First-principles data

| Compound | Space group | Functional | Formation energy [eV per atom] |
|---|---|---|---|
| YScAlN3 | P3m1, no. 156 | DFT-PBEsol | -1.63 |
| HgMgSeTe | P4/mmm | DFT (LDA) | -0.52 |